Calculations on a neutral Sb interstitial in Ga5Al2As6Sb (space group R3m) (42-atom cell) with hybrid DFT (HSE06) yield a calculated HOMO-LUMO gap of 0.000 eV.